Computed values

crystal	space group	functional	result
Rh2InSn2	P-3m1	r2SCAN meta-GGA	share of sunlight that a flat surface absorbs 48 %; plasmonic quality −ε1/ε2 at 532 nm 0.00; reflectance at 532 nm 50 %; transmittance of daylight through a film 10 nm thick 25 %
KI3Cl2	P21/m	r2SCAN meta-GGA	formation energy -0.83 eV/atom